DFT results

tungsten aluminum oxide (WAlO4) [P2_1/c, No. 14] was studied in DFT (PBEsol), where its energy of formation equals -2.43 eV/atom.
intermetallic NiAu2In [P4/mmm, No. 123] was studied in DFT (PBEsol), where its energy of formation equals -0.01 eV/atom.
InSiS3 [P-31m] was studied in PET-OMat-S+D3(BJ) (machine-learned potential), where its energy of formation equals -0.69 eV/atom.
Within hybrid DFT (HSE06), ordered Ge0.5Sn0.5S0.75Se0.25 [R3m, No. 160] (remark: doubtful: it relaxed to a cell whose proportions differ from the given one's by over 8%) is found to have an energy of formation of -0.25 eV/atom.
Within hybrid DFT (HSE06), calcium aluminum niobium oxide (Ca2AlNbO6) [I4/m, No. 87] is found to have an energy of formation of -3.14 eV/atom.
Within WC, intermetallic VIr [Pm-3m, No. 221] is found to have an energy of formation of -0.21 eV/atom.
Within rev-vdW-DF2, Ga4PAs2Sb [Amm2] is found to have an energy of formation of -0.25 eV/atom.
yttrium lutetium boride (YLuB2) [P-1, No. 2] was studied in DFT (r2SCAN), where its energy of formation equals -0.47 eV/atom.
Within hybrid DFT (HSE06), yttrium iron antimonide (Y3FeSb) [Pm-3m, No. 221] is found to have an energy of formation of -0.02 eV/atom.
Within MS-B86bl, TiCoMo [Imma] is found to have an energy of formation of -0.09 eV/atom.
Within MS-B86bl, LiYAuAl [F-43m] is found to have an energy of formation of -0.68 eV/atom.
Within SCAN+rVV10, rubidium platinum phosphide (Rb2PtP2) [Cmcm, No. 63] is found to have an energy of formation of -0.65 eV/atom.